* Sn(SH)⁺ + SH + 2e⁻ channel in electron ionization of gas-phase Sn(SH)₂: PBE0-D3(BJ)//ωB97X-D3(BJ) (remark: not checked against measurements) thermochemical threshold at 0 K 10.15 eV
* methylated amorphous SiO2 (a model of SiOCH), with 2.8 Si-CH3 and 1.4 OH per nm², reaction OH* + phenol → OPh* + H2O, 1.45 nm² cell: ωB97M-V//r2SCAN+rVV10 (remark: r2SCAN+rVV10 missed its lab check on barriers; one patch of a glass that a learned potential made; the slab may have a lower form) barrier height measured from the adsorbed state 1.49 eV, ΔE‡ relative to the separated reactants 0.61 eV
* the reaction Mo(OH)* → MoO* + H* on Mo(111): optB88-vdW//rev-vdW-DF2 (remark: this method puts whole depositions too far uphill) reaction energy for separately adsorbed reactants and products -0.50 eV
* one In atom on free-standing graphene with a Stone-Wales defect, at the transition state for passing through: r2SCAN+rVV10 (remark: the atom heals the defect) perpendicular distance from the mid-plane of the sheet 0.07 Å, Bader partial charge of indium 1.40 e, site-projected moment of In (Hirshfeld scheme) 0.02 μB, total magnetization 1 μB, shortest In–C distance d_min 1.98 Å, structural deformation energy of the sheet 8.88 eV
* polar Pca2₁ phase of HfO₂ with 6.25 cat.% Ce, (001) film at 0% biaxial strain, one quasi-random Hf30Ce2O64 cell: HSE06 on r2SCAN+rVV10 geometries (remark: not checked against measurements) computed VBM–CBM gap (counting any defect levels) 4.01 eV
* 4H-SiC slab with SiO₂-covered polar surfaces, Si atom (bonded to 1 H at 1.50 Å and 4 O at 1.69 to 1.74 Å; bonded to the added H; 5.1 Å into the amorphous SiO2 from the interface at the C face (000-1) of 4H-SiC) at interstitial H (charge -1; 4.7 Å into the amorphous SiO2 from the interface at the C face (000-1) of 4H-SiC) in a stack: HSE06 ΔSCF (remark: atoms' shifts narrowly missed their lab check; one small model of the interface; the frozen core made Si's shifts 12% too large in test molecules) Si 2p core-level shift relative to the same atom in the defect-free structure -2.34 eV
* bare NiSi (010) substrate (Pnma axes, b < a, c), O atom (bonded to H and C, and to Ni of the surface) of intact adsorbed HCOOH, coverage 0.89 per nm²: r2SCAN ΔSCF on r2SCAN+rVV10 geometries (remark: its lab check passed, but had no case like this; the thin slab distorts; the surface is metastable, as it has a lower form) O 1s core-level binding energy relative to EF (calibrated against one experimental peak) 532.85 eV
* amorphous In-Zn oxide (In:Zn = 1:5), Zn atom (neighbours O at 1.92, 1.95, 1.98 and 2.04 Å; nearest metal Zn at 2.75 Å; 2.43 Å from the defect) at interstitial H (charge +1; as a hydroxyl; nearest metals Zn at 2.4 Å, Zn at 2.4 Å, Zn at 2.6 Å, Zn at 2.7 Å and Zn at 2.7 Å): DFT (r2SCAN) (remark: not checked against measurements; a learned potential made the glass; without the cell's charged background, about 0.2 eV higher per unit of positive charge; with the core hole its sign may differ) Zn 1s XPS binding energy shift (initial-state approximation) referenced to the mean of all Zn sites in the defect-free film 0.17 eV, initial-state Zn 1s core-level shift (CLS) from the same atom's binding energy in the pristine structure 0.38 eV
* InGaZnO4 [P2/m], Li on Zn's site next to N on O's site, Ga and Zn ordered in rows, charge +1, spin 1/2, on the O site with 2 Ga and 2 Zn at a mean 2.03 Å, about C1 symmetry, nucleus: O with 2 Ga at 1.89 to 1.90 Å, 1 Li at 2.00 Å and 1 Zn at 2.21 Å, 3.35 Å from the atom with the most spin: hybrid DFT (HSE06) (remark: this charge is never the stable one) site-projected net spin of p character (PAW sphere) 0.012 electrons
* elementary step IrH(PF₃)₄* → IrH(PF₃)₃* + PF₃* on Si-terminated IrSi(011) (b < a < c setting): RPBE//rev-vdW-DF2 (remark: no saddle, as the path falls straight to the products; the reactant is unbound in this method, so this means little) energy of the highest point on the proposed path relative to the adsorbed reactant 0.69 eV
* cleavage of the RuHF₂–H bond in gas-phase RuH₂F₂: r2SCAN-D4//ωB97X-D3(BJ) (remark: not checked against measurements) bond cleavage energy at 0 K 2.51 eV
* gaseous Ga(O2CH)3⁺, doublet, rearranged, cation of: tris(formato)gallium: ωB97X-D3(BJ) zero-point energy 1.948 eV
* amorphous TiO₂ with 4.1×10¹⁴ OH/cm², MoO2Cl2 adsorbed on a full inhibitor layer of butylphosphonic acid (bound by BuPO3H2 + OH* → PC4H10O3* + H2O; 3.4 per nm²), less one molecule per cell,, 1.46 nm² cell, gas at 10 Pa: transition-state theory on r2SCAN+rVV10 (remark: not checked against measurements; one patch of a glass that a learned potential made; the reference layer relaxed to a lower form; with estimated vibrations) lg θeq for molecular adsorption at 400 °C, with no reactions considered -7.3
* cod adsorbed on Al-terminated θ-CuAl2(001), cod: 1,5-cyclooctadiene: rev-vdW-DF2 (remark: this method missed its lab check on binding energies) harmonic Gibbs free energy of adsorption at 10 Pa and 200 °C 0.05 eV, harmonic Gibbs free energy of adsorption at 10 Pa and 300 °C 0.33 eV, harmonic Gibbs free energy of adsorption at 10 Pa and 400 °C 0.61 eV
* aqueous reaction H3PO4 + Y(OH)2(OYF(OH)(H2O))(H2O) → YF(OH)(OP(O)(OH)2)(H2O) + Y(OH)3(H2O), undissociated molecules at 1 mol/L in pure water, no explicit solvent: ωB97M-V/C-PCM//B3LYP-D4 (remark: checked against only a few measurements) ΔG_rxn at 25 °C 18.2 kJ mol⁻¹
* bare (111)-oriented Cu₂O surface, ordered monolayer of C6H6O (R-OH → RO* + H*, R = phenyl, H* on a surface anion): rev-vdW-DF2 (remark: this kind of calculation missed its lab check; a non-stoichiometric surface may be more stable; at one density or more, not every molecule is bonded to the surface; at one density or more, protons moved, so the layer isn't quite the equation's product; at one density or more, includes a rearrangement of the surface) more stable of the coverages 3.23 and 4.84 by energy per molecule 3.23 molecules/nm²
* isolated system of one neutral aluminum atom and one neutral gold atom, lowest electronic state found, spin-unrestricted: scalar-relativistic Hartree-Fock (remark: unlike r2SCAN's) net number of unpaired electrons at 0.3 Å 0.00, net number of unpaired electrons at 1 Å 4, net number of unpaired electrons at 1.3 Å 2
* the reaction Ni(CH2CHCH2)(Cp)* → Ni(Cp)* + CH2CHCH2* on Si-terminated NiSi2(111): optB88-vdW//rev-vdW-DF2 (remark: the same calculation in rev-vdW-DF2 missed its lab check; DFT didn't follow the whole path) reaction barrier measured from the adsorbed reactant 0.25 eV, Ea,app (from the gas-phase reactant) -1.59 eV
* Ta-terminated rock-salt TaN(111) / bcc Mo(110) junction, listed from the bottom up, matched at 5:6 surface cells, strained by up to 0.7%, each crystal's close-packed rows turned from the last one's by 19°: LAK + Landauer transport (remark: the same calculation in r2SCAN missed its lab check on sharp joins of pure metals; an idealized interface) specific resistance 1.52 fΩ m², mean probability of reflection for electrons arriving from the underlying TaN 73.7 %, mean electron reflection probability for incidence from the upper Mo 60.4 %, areal Landauer conductance 0.4420 ×10¹⁵ S/m²
* H interstitial in 10:1:1 (In:Ga:Zn) amorphous In-Ga-Zn oxide, 177-atom sample no. 5: HSE06 + transition-state theory with r2SCAN prefactors (remark: a learned potential made the glass; the activation energy is too high, to judge by measurements) Arrhenius Ea of defect diffusivity D, charge +1, 100–400 °C 1.33 eV, Arrhenius pre-exponential of the diffusivity as log10(D0 in cm²/s), q = +1, T = 100–400 °C -1.2
* the gas-phase reaction SiH3(CH2Ph) → SiH3 + CH2Ph: a collision-limit estimate on r2SCAN-D4//PBE0-D3(BJ) (remark: not checked against measurements) common logarithm of an upper bound on the high-pressure-limit rate constant in s⁻¹ at 200 °C -12.4, common logarithm of an upper bound on the high-pressure-limit rate constant in s⁻¹ at 300 °C -7.0, common logarithm of an upper bound on the high-pressure-limit rate constant in s⁻¹ at 400 °C -3.2
* non-crystalline In–Ga–Zn oxide with [In]:[Ga]:[Zn] = 2:1:1, O atom (bonded to 1 In and 2 Ga; 3.35 Å from the defect) at an O vacancy (charge 0; the missing O was bonded to 2 Ga and 1 Zn; nearest metals Zn at 1.5 Å, Ga at 1.6 Å, Ga at 2.3 Å, Ga at 2.5 Å and Ga at 3.4 Å): DFT (r2SCAN) (remark: not checked against measurements; a learned potential made the glass; with the core hole its sign may differ) O 1s XPS binding energy shift (initial-state approximation) referenced to the mean of all O sites in the defect-free film -0.09 eV, initial-state O 1s core-level shift (CLS) from the same atom's binding energy in the pristine structure 0.08 eV
* rs-Ga₀.₇₅Sc₀.₂₅N with 2.08 cation% Lu, stress-free, one quasi-random Ga35Sc12LuN48 cell: HSE06 on r2SCAN+rVV10 geometries (remark: this method missed its lab check) computed VBM–CBM gap (counting any defect levels) 2.63 eV
* amorphous oxide of In and Zn in the atomic ratio 1:3, O atom (bonded to 1 In and 3 Zn; 3.28 Å from the defect) at an O vacancy holding two H (charge 0; as two H on metals; the missing O was bonded to 1 In and 3 Zn; nearest metals Zn at 2.1 Å, Zn at 2.1 Å, Zn at 2.3 Å, In at 2.3 Å and Zn at 3.2 Å): LAK on r2SCAN geometries (remark: such values missed their lab check; a learned potential made the glass; the sign means little, as η is near 1) ¹⁷O quadrupolar coupling constant C_Q -1.29 MHz
* gaseous LuMe2, name: dimethyllutetium: PBE0-D3(BJ)//ωB97X-D3(BJ) (remark: not checked against measurements) vertical ionization potential 6.05 eV, ionization energy (adiabatic) 5.96 eV, vertical electron affinity EA_v 0.82 eV, AEA 0.87 eV, anion VDE 0.88 eV
* wurtzite aluminium nitride, point defect Se_N, charge -1, no free-carrier scattering, 1e20 defects/cm³, averaged over directions: r2SCAN + T-matrix and Boltzmann transport (remark: this method missed its lab check on dopants that give free carriers; the defect's scattering is probably a little low) LTC at 300 K with the defect modelled solely by changes in interatomic force constants 173 W/(m K)
* gas-phase dissociation SiH(NHMe) → SiH + NHMe: r2SCAN-D4//ωB97X-D3(BJ) (remark: not checked against measurements) bond cleavage energy at 0 K 4.12 eV
* Pca2_1 ZrO₂:Y with 6.25% Y on the cation sublattice and 1.56% compensating plus 1.56% uncompensated V_O on the O sublattice, stress-free, one quasi-random Zr30Y2O62 cell: hybrid DFT (HSE06) (remark: not checked against measurements) orientationally averaged static dielectric constant, clamped cell 25.5, ⟨ε∞⟩ 4.77, static dielectric constant for E ∥ a (long axis), clamped cell 21.0, static dielectric constant along b at fixed strain 26.5, static relative permittivity εr along the polar c-axis at constant strain 29.1
* bare Ru(0001) surface, H2O adsorbed on a full inhibitor layer of bis(dimethylamino)dimethylsilane (bound by SiMe2(NMe2)2 → SiC6H17N2* + ½ H2; 1.9 per nm²), 1.57 nm² cell, gas at 10 Pa: transition-state theory on rev-vdW-DF2//r2SCAN+rVV10 (remark: r2SCAN+rVV10 missed its lab check on layers' densities and losses; the reference surface relaxed to a lower form) lg θeq for molecular adsorption at 250 °C, with no reactions considered -7.9
* zinc blende GeSi, point defect O_Ge: r2SCAN with HSE06 band edges (remark: a further charge may be stable) most positive stable charge 0.00 e, minimum stable charge q_min -1 e
* dissociation of SiBr₂* into SiBr* and Br* on the Si-terminated TiSi(210) surface (lattice parameters b < c < a): harmonic transition-state theory on optB88-vdW//rev-vdW-DF2 (remark: the same calculation in rev-vdW-DF2 missed its lab check on barriers) log10 of the forward rate constant in s⁻¹ at 200 °C 11.8, log10 of the forward rate constant in s⁻¹ at 300 °C 12.0, log10 of the forward rate constant in s⁻¹ at 400 °C 12.1, log10 of the reverse rate constant in s⁻¹ at 300 °C, per site at unit coverages 11.8, log10 of the reactive sticking probability at 300 °C 0.0
* amorphous In-Ga-Zn oxide (In:Ga:Zn = 3:1:2), O atom (bonded to 1 In, 1 Ga and 1 Zn at 1.87 to 2.09 Å), defect-free, quenched sample 1: LAK on r2SCAN geometries (remark: such values missed their lab check; a learned potential made the glass) ¹⁷O quadrupolar coupling constant C_Q 5.83 MHz